At the PBEsol level, ThCr2Ge2 (I4/mmm) shows a net moment of 0.00 μB per atom.
At the EV93 level, VSnS3Se (Pm) (in the unit cell of TaSnS3Se) shows a net moment of 0.16 μB per atom.
According to HSE06, VSn2O6 (P42/mnm) (on the lattice of MoSn2O6) has a net moment of 0.11 μB per atom.
At the vdW-DF2 level, Mg2MnIBr5 (Cm) (ferromagnetic (010) planes stacked antiferromagnetically) shows a net moment of 0.00 μB per atom.
According to OFR2, Au2Co2TeO6 (C2/m) (in the unit cell of Ag2Co2TeO6) has a net moment of 0.55 μB per atom.
According to EV93, FePt3Ni12 (P4/mmm) has a net moment of 0.76 μB per atom.
At the vdW-DF-cx level, Ti2CoVSi2 (R3m) shows a net moment of 0.25 μB per atom.
According to LDA, MnS (P42/mnm) (remark: not the ground state) has a net moment of 2.34 μB per atom.